Calculated properties

| Formula | Symmetry | Theory | Frequency of the strongest IR mode [cm⁻¹] | IR intensity of the most intense mode [km/mol] | Total infrared absorption intensity [km/mol] | Maximum polar LO phonon wavenumber [cm⁻¹] | observed |
|---|---|---|---|---|---|---|---|
| BeCdSn$_{2}$As$_{4}$ | I-4 | r2SCAN+rVV10 and r2SCAN | 443 | 667 | 1708 | 488 | - |
| cotunnite-type ThS$_{2}$ | - | r2SCAN meta-GGA | 147 | 578 | 1928 | 343 | - |
| CaVSi$_{2}$O$_{6}$ | C2/c | r2SCAN+U and HSE06 | 868 | 1080 | 7032 | 1138 | - |
| cinnabar HgTe | - | r2SCAN+rVV10 and r2SCAN | 66 | 64.3 | 257 | 176 | HgTe (zincblende, F-43m): zone-centre LO phonon 17.1 meV, or 138 cm⁻¹ (4 K) |
| NiCrO(PO$_{4}$) | C2/c | r2SCAN+U and HSE06 | 1036 | 1510 | 7097 | 1167 | - |
| FeCrO$_{4}$F | C2/c | r2SCAN+U and HSE06 | 890 | 2029 | 7498 | 1036 | - |
| BaAu$_{2}$SnSe$_{3}$S | P1 | r2SCAN+rVV10 and r2SCAN | 322 | 214 | 1052 | 333 | - |
| NiGeSe$_{3}$ | C2/m | r2SCAN+rVV10 and r2SCAN | 262 | 182 | 392 | 316 | - |
| InSnVF$_{6}$ | P1 | r2SCAN+U+rVV10 and HSE06 | 491 | 499 | 3317 | 605 | - |
| Ca5FeSi6O18 | P-1 | r2SCAN+U and HSE06 | 940 | 2074 | 20713 | 1134 | - |
| cristobalite-type BPO$_{4}$ | - | r2SCAN meta-GGA | 1074 | 1792 | 5994 | 1273 | - |
| Na3La2(BO3)3 | Amm2 | r2SCAN meta-GGA | 1245 | 2872 | 11827 | 1381 | - |
| NiGeIrO$_{6}$ | P-31c | r2SCAN+U and HSE06 | 529 | 4671 | 9232 | 706 | - |
| Rb4Mg3H10 | Cmce | r2SCAN meta-GGA | 723 | 4020 | 25816 | 1392 | - |
| Sr$_{4}$CoO$_{6}$ | R-3c | r2SCAN+U and HSE06 | 247 | 1302 | 6827 | 564 | - |
| Y3CuSnS7 | P63 | r2SCAN meta-GGA | 231 | 1207 | 5238 | 397 | - |
| Gd2Hf2O7 | Fd-3m | r2SCAN and HSE06 | 290 | 6601 | 11436 | 681 | - |
| YBiO$_{3}$ | R3c | r2SCAN meta-GGA | 266 | 983 | 4986 | 579 | - |
| Pb3V2O8 | P21/c | r2SCAN meta-GGA | 718 | 3093 | 13093 | 916 | - |
| InZr$_{3}$F$_{15}$ | R-3c | r2SCAN meta-GGA | 231 | 2031 | 8602 | 632 | - |
| tetragonal PbVO$_{3}$ | - | r2SCAN+U and HSE06 | 372 | 2264 | 5075 | 979 | - |
| EuH2 | Pnma | r2SCAN and HSE06 | 601 | 1393 | 5412 | 1129 | - |
| Tl$_{3}$AsS$_{3}$ | R3m | r2SCAN+rVV10 and r2SCAN | 321 | 801 | 2457 | 360 | - |
| Rh$_{2}$S$_{3}$ | R-3c | r2SCAN meta-GGA | 389 | 200 | 477 | 393 | - |
| Ba$_{2}$SnS$_{3}$F$_{2}$ | Pnma | r2SCAN meta-GGA | 255 | 506 | 2284 | 420 | - |
| AgHgPS$_{4}$ | Pc | r2SCAN meta-GGA | 503 | 490 | 2470 | 550 | - |
| Y$_{2}$MnGe$_{4}$O$_{12}$ | Cmme | r2SCAN+U and HSE06 | 769 | 2363 | 13066 | 881 | - |
| Cs$_{2}$Tb$_{6}$N$_{2}$Te$_{7}$ | C2/m | r2SCAN+rVV10 and r2SCAN | 307 | 2509 | 9061 | 591 | - |
| Mg$_{2}$InSbO$_{6}$ | R3 | r2SCAN meta-GGA | 494 | 1523 | 6648 | 729 | - |
| Ba$_{4}$Nb$_{2}$TeO$_{12}$ | R3m | r2SCAN meta-GGA | 213 | 3434 | 19852 | 863 | - |
| alpha-MgCl$_{2}$ | R-3m | r2SCAN+rVV10 and r2SCAN | 254 | 548 | 680 | 401 | - |
| Na$_{2}$C$_{2}$O$_{4}$N$_{8}$·3H$_{2}$O | C2 | r2SCAN meta-GGA | 1302 | 5307 | 20106 | 3712 | - |